[HSE] interstitial H near the SiO2/Al0.25Ga0.75N interfaces on both polar faces, 1.5 Å into the amorphous SiO2 from interface 1, the metal face, (0001), of Al0.25Ga0.75N against SiO2, bonded to 1 O at charge +1, bonded to 1 Ga at charge -1 (remark: one site in one model; a metastable level; the H stays a proton, with its electrons on the stack's own atoms; this method missed its lab check; includes rebonding): defect transition level above the valence band of Al0.25Ga0.75N for charge 0 → +1, without lattice relaxation after the transition = 1.75 eV, E_relax after vertical transition (0 → +1) = 1.68 eV, mass-weighted structural difference between the equilibrium geometries in charge states +1 and 0 = 18.4 amu^½ Å